Simulation summary

Task: estimate the r²SCAN result for VW2B4 [P4_2/mmc].
Answer: D_calc 11.81 g/cm3, energy relative to the most stable decomposition products 38 meV per atom, cohesive energy per atom 7.00 eV/atom and electronic density of states at the Fermi level N(EF) 0.34 per eV per atom

Q: What does r2SCAN+rVV10 give for CrIBr2 [C2/m]?
A: The D_calc is 4.82 g/cm3, the energy relative to the most stable decomposition products is 3 meV per atom and the cohesive energy per atom is 2.97 eV/atom.

Task: estimate the r²SCAN result for Sr2AgO2Cl [R-3m].
Answer: D_calc 4.38 g/cm3, energy relative to the most stable decomposition products -5 meV per atom and cohesive energy per atom 4.53 eV/atom

Task: estimate the r2SCAN+rVV10 result for NiInSbO6 [P312].
Answer: D_calc 6.57 g/cm3, energy relative to the most stable decomposition products 37 meV per atom and cohesive energy per atom 4.52 eV/atom

Q: What does r²SCAN give for BeAl2S4 [I-4]?
A: The D_calc is 2.37 g/cm3, the energy relative to the most stable decomposition products is 8 meV per atom and the cohesive energy per atom is 4.50 eV/atom.

Q: What does r2SCAN+rVV10 give for Rb3ScAs2 [Ibam]?
A: The D_calc is 3.44 g/cm3, the energy relative to the most stable decomposition products is -31 meV per atom and the cohesive energy per atom is 2.99 eV/atom.

Q: What does r²SCAN give for Nb2AlGeSb2 [Amm2]?
A: The D_calc is 6.92 g/cm3, the energy relative to the most stable decomposition products is 202 meV per atom, the cohesive energy per atom is 4.43 eV/atom and the electronic density of states at the Fermi level N(EF) is 0.35 per eV per atom.

Task: estimate the r²SCAN result for CsPbBiF6 [P21/m].
Answer: D_calc 6.42 g/cm3 and cohesive energy per atom 3.91 eV/atom

Task: estimate the r2SCAN+rVV10 result for Cr2UO9 [P-1].
Answer: D_calc 4.40 g/cm3, energy relative to the most stable decomposition products 0 meV per atom and cohesive energy per atom 5.48 eV/atom

Task: estimate the r²SCAN result for Ca3PrPd4 [P4/mmm].
Answer: D_calc 6.40 g/cm3, energy relative to the most stable decomposition products 21 meV per atom and electronic density of states at the Fermi level N(EF) 0.31 per eV per atom

Q: What does r²SCAN give for BaPt3 [R-3m]?
A: The D_calc is 12.18 g/cm3, the energy relative to the most stable decomposition products is 0 meV per atom, the cohesive energy per atom is 5.48 eV/atom and the electronic density of states at the Fermi level N(EF) is 0.53 per eV per atom.

Task: estimate the r²SCAN result for K2PaF7 [C2/c].
Answer: D_calc 4.81 g/cm3, energy relative to the most stable decomposition products -28 meV per atom and cohesive energy per atom 5.19 eV/atom

Task: estimate the r²SCAN result for Gd3CoNi [C2/m].
Answer: D_calc 8.41 g/cm3, energy relative to the most stable decomposition products 16 meV per atom, cohesive energy per atom 4.43 eV/atom and electronic density of states at the Fermi level N(EF) 0.79 per eV per atom

Task: estimate the r2SCAN+rVV10 result for WO3 [P6_3cm].
Answer: D_calc 6.42 g/cm3, energy relative to the most stable decomposition products 25 meV per atom and cohesive energy per atom 6.54 eV/atom
In the lab, WO3 (P21/c) shows a density of 7.16 g/cm³ (crystalline, approximate) and a cohesive energy of 2439.8 kJ/mol (enthalpy of atomisation at 298.15 K).

Task: estimate the r²SCAN result for Na2ZrO3 [C2/m].
Answer: D_calc 4.13 g/cm3, energy relative to the most stable decomposition products -162 meV per atom and cohesive energy per atom 5.54 eV/atom
As measured, Na2ZrO3 (hexagonal) has a density of 4 g/cm³.

Task: estimate the r²SCAN result for Ba2ZnO2Cl2 [I4/mmm].
Answer: D_calc 5.16 g/cm3, energy relative to the most stable decomposition products 34 meV per atom and cohesive energy per atom 4.52 eV/atom